Simulation summary

Within r²SCAN, an O atom (bonded to 1 In and 2 Ga; 2.78 Å from the defect) at an O vacancy (charge 0; the missing O was bonded to 1 In, 2 Ga and 1 Zn; nearest metals Ga at 1.7 Å, Zn at 1.8 Å, In at 2.4 Å, Ga at 2.5 Å and Ga at 3.4 Å) in InGaZnO$_4$ (amorphous, low density, 5.53 g/cm³) (remark: such values missed their lab check; a learned potential made the glass) is found to have a ¹⁷O QCC (C_Q) of 5.78 MHz and a quadrupole asymmetry parameter η of 0.27.